DFT results

crystal & system & method & remark & ⁶⁷Zn quadrupolar coupling constant C_Q [MHz] \\
\hline
amorphous oxide of Ga and Zn in the atomic ratio 1:5 & Zn atom (bonded to 5 O; 3.87 Å from the defect) at an O vacancy holding two H (charge 0; as two H on metals; the missing O was bonded to 4 Zn; nearest metals Zn at 1.7 Å, Zn at 1.8 Å, Zn at 2.8 Å, Zn at 2.9 Å and Zn at 3.7 Å) & HSE06 on r2SCAN geometries & such values missed their lab check; a learned potential made the glass; the sign means little, as η is near 1 & -17.3 \\
amorphous InGaZnO4 of low density (5.53 g/cm³) & Zn atom (bonded to 4 O; 3.66 Å from the defect) at an O vacancy holding one H (charge +1; as H on metal; the missing O was bonded to 2 In and 1 Zn; nearest metals In at 1.9 Å, In at 2.0 Å, In at 3.2 Å, Zn at 3.4 Å and In at 3.4 Å) & HSE06 on r2SCAN geometries & such values missed their lab check; a learned potential made the glass; includes a lasting rearrangement of the glass; the sign means little, as η is near 1 & -11.0 \\
amorphous In-Zn oxide (In:Zn = 1:3) & Zn atom (bonded to 5 O; to 4 O without the defect; 3.83 Å from the defect) at an O vacancy holding one H (charge -1; as H on metal; the missing O was bonded to 4 Zn; nearest metals Zn at 1.3 Å, Zn at 1.7 Å, Zn at 1.7 Å, Zn at 2.8 Å and In at 3.3 Å) & HSE06 on r2SCAN geometries & such values missed their lab check; a learned potential made the glass; it may ionize in a larger cell; metals trap two of the electrons, and in HSE06 such forms are almost never as stable as charge +1; includes a lasting rearrangement of the glass & -11.1 \\
non-crystalline In–Ga–Zn oxide with [In]:[Ga]:[Zn] = 2:1:2 & Zn atom (bonded to 4 O at 1.93 to 2.08 Å), defect-free, quenched sample 4 & LAK on r2SCAN geometries & such values missed their lab check; a learned potential made the glass; the sign means little, as η is near 1 & 23.2 \\